crystal & case & functional & remark & result \\
\hline
isolated system of one neutral sodium atom and one neutral cobalt atom & zero of energy at infinitely separated atoms, lowest electronic state obtained & scalar-relativistic MP2 & not checked against measurements & V(r = 0.5 Å) 580.2 eV; V(r = 0.6 Å) 327.4 eV; V(r = 0.7 Å) 198.6 eV; V(r = 0.8 Å) 124.9 eV; V(r = 0.9 Å) 77.93 eV; V(r = 1 Å) 48.00 eV \\
MoHO$_{2}$Cl* + H* -> MoO$_{2}$Cl* + H$_{2}$* on Mo (110) & - & harmonic transition-state theory on rev-vdW-DF2 & this method missed its lab check on barriers & log10 of the forward reaction rate per site in s⁻¹ at unit coverages and 200 °C 0.7; log10 of the forward reaction rate per site in s⁻¹ at unit coverages and 300 °C 2.9; log10 of the forward reaction rate per site in s⁻¹ at unit coverages and 400 °C 4.5; log10 of the backward rate constant in site⁻¹ s⁻¹ at 300 °C and unit coverages 9.5 \\
Si(100)-(2×1), with one H on each dimer atom & Xe atom (no bond to the surface) of reacted XeF2 (split into Xe (with no bond to the surface) and 2 × F (on Si)), coverage 0.85 per nm² & HSE06 ΔSCF on r²SCAN+rVV10 geometries & not checked against measurements; other products may be lower & ΔBE(Xe 3d5/2) vs. gas-phase XeF$_{2}$ (reference Xe bonded to 2 F) -4.70 eV \\
wurtzite AlN with Zn on 16.7% of the cation sites and Ge on 16.7% of the cation sites & stress-free, one quasi-random Al32Zn8Ge8N48 cell & DFT (LDA) & - & longitudinal sound velocity v$_{33}$^D 9.51 km s⁻¹ \\
one He atom on free-standing pristine monolayer InSe & in its well within the opening & HSE06-D3(BJ) on r²SCAN+rVV10 geometries & - & theoretical Γ–Γ electronic gap with 64 membrane atoms per supercell 2.38 eV \\
an intermediate of the gas-phase protolysis Pt(MeCp)(CH3)3 + HI → Pt(MeCp)(CH3)2I + CH4 & singlet, whose only reacting bonds are the old Pt-C and the new H-C & ωB97M-V//ωB97X-D3(BJ) & not checked against measurements & enthalpy relative to the separated reactants at 298 K 71.1 kJ mol⁻¹ \\
β-PbF$_{2}$ (111) facet & reaction Pb* + F* + Al(CH3)3(g) → Pb(CH3)* + AlF(CH3)2(g) at a top Pb atom (originally bonded to 7 F), 1.35 nm^2 surface supercell & RPBE//r²SCAN+rVV10 & not checked against measurements & ligand-uptake reaction energy 1.99 eV \\
amorphous SiO2 with 4.1 OH per nm² & reaction O-H* + HfCl4 → O-HfCl3* + HCl at a full inhibitor layer of benzotriazole (bound by benzotriazole + OH* → C6H4N3* + H2O; 2.1 per nm²), less one molecule per cell,, 1.45 nm² cell & rev-vdW-DF2//r²SCAN+rVV10 & not checked against measurements; one patch of a glass that a learned potential made; the reference layer relaxed to a lower form; the slab has a lower form & ΔE‡ relative to the separated reactants -0.02 eV; reaction barrier from the adsorbed state 1.13 eV; shift of the transition-state energy by the inhibitor, inhibited less uninhibited surface, each at its best site 0.44 eV; adsorbed-product state energy with respect to the isolated reactants -0.26 eV; E(separated products) − E(separated reactants) -0.32 eV \\
slab model of the orthorhombic Pca21 ZrO$_{2}$ (001) surface (free-standing, 8 cation layers) & [001] polar axis, fluorine replacing oxygen 2 for 1, 2 O replaced per 27 Å² on each face, face polarity from the unrelaxed cut & r²SCAN+rVV10 & not checked against measurements; the film left that phase as it relaxed, and what it became depends on the search & average bond length d$_{avg}$ in cation layer 7 counted from the face on the positive side of the polarization 2.130 Å; average bond length d$_{avg}$ in cation layer 8 counted from the face on the positive side of the polarization 2.095 Å \\
Na-doped rocksalt Zn$_{0.67}$Mg$_{0.33}$O with 4.17% cation substitution and charge-compensating vacancies on 2.08% of the oxygen sites & fully relaxed Zn$_{30}$Mg$_{16}$Na$_{2}$O$_{47}$ supercell, one special quasi-random structure & HSE06 on r²SCAN+rVV10 geometries & this method missed its lab check & theoretical energy band gap (counting any defect levels) 2.9 eV \\
one Ar atom on free-standing monolayer h-BN with a divacancy & at the top of the permeation barrier & r²SCAN+rVV10 & bonds of the sheet break open & ΔE$_{def}$ of the membrane 1.76 eV; M$_{tot}$ (spin) 0.00 μ_B \\
Ru(0001)-p(2×2)-O (θ = 1/4, hcp sites) & surface Ru atom (bonded to O and 9 Ru, and to N of the adsorbate; 1.1 Å below the adsorbate-free surface's top heavy atom; one of 2 alike) beside the adsorbed product of the step N2H4 → NHNH2* + H* (N2H4 dissociates at a bond to H), surface coverage 0.99 nm⁻² & RPBE ΔSCF on r²SCAN+rVV10 geometries & the product may have lower forms & Ru 3d5/2 XPS peak position on a Fermi-referenced binding-energy scale calibrated with one measured line 280.31 eV; XPS chemical shift of Ru 3d5/2 from the substrate component 0.31 eV \\